First-principles data

| crystal | space group | system | method | magnetic moment [μB per atom] |
|---|---|---|---|---|
| VTe$_4$ | No. 15 | - | r2SCAN+D3(BJ) | 0.20 |
| CuNi$_2$Co$_3$ | No. 123 | with the lattice vectors of PtNi$_2$Co$_3$ | r2SCAN | 1.19 |